DFT results

Task: estimate the r²SCAN result for silver ruthenium fluoride (Ag3RuF7) (space group Cm).
Answer: calculated E$_g$ 0.00 eV

Q: What does PET-OMAD-S (machine-learned potential) give for K3Mg2F7 (space group I4/mmm) (-1% biaxial strain in the (001) plane)?
A: The volume is 13.7 Å^3/atom.

Task: estimate the HSE06 result for BaAg$_2$Si (space group R3m).
Answer: calculated E$_g$ 0.00 eV

Task: estimate the PBEsol result for CaZrO$_3$ (space group R-3c) (cell parameters taken from SrZrO$_3$).
Answer: calculated E$_g$ 3.61 eV